## Co6NiP4 in P-6m2
r2SCAN results
magnetic moment: 0.00 μB per atom

## MgHf2O5 in Cmcm
r2SCAN results
mean Bader charge (Mg): 1.77 e
mean Bader charge (Hf): 2.70 e
mean Bader charge (O): -1.43 e

## VRhPdCu in P4mm
r2SCAN results
mean spins with what they induce (V): 0.97 μB

## Ca2Rh3Sb in R-3m
r2SCAN results
states at the Fermi level: 0.52 per eV per atom